Computed values

- Ir(111), with a quarter layer of O in fcc hollows (2×2), surface Ir atom (bonded to 9 Ir, and to C of the adsorbate; 1.2 Å below the adsorbate-free surface's top heavy atom) beside intact adsorbed (1,5-cyclooctadiene)(ethylcyclopentadienyl)iridium, coverage 0.98 per nm²: r2SCAN+rVV10 shortest bond length Ir-Ir 2.72 Å, longest bond length Ir-Ir 2.76 Å, bond length Ir-C (to the adsorbate) 2.13 Å